First-principles data

## La2Cu intermetallic (space group P-3m1)
DFT-HSE06 results
lowest zone-center optical phonon frequency (negative if imaginary): 43.88 1/cm